First-principles data

1. O vacancy in the interfacial region of orthorhombic HfO2(100) on amorphous SiO2, d = 4.4 Å from interface 1 into a-SiO2, local coordination 2 × Si: r²SCAN (remark: one site in one model; a metastable level in HSE06; not converged with the cell's size; the same calculation in HSE06 missed its lab check) transition level above valence band of orthorhombic HfO2 (+2/+1) 3.42 eV